Simulation summary

Q: What does r²SCAN give for a vacancy–Al defect pair (v_{Ga}–Al_{Ga}) in hexagonal gallium mononitride (charge -2, C1 symmetry, local vibrational mode: the 3rd highest of 5 found about its light atoms, in a phonon gap) (remark: its lab check passed, but had no case like this)?
A: The harmonic wavenumber shift Δν for ¹⁵N-for-¹⁴N substitution at one nitrogen atom 1.80 Å from the defect's aluminum is -5.4 cm-1.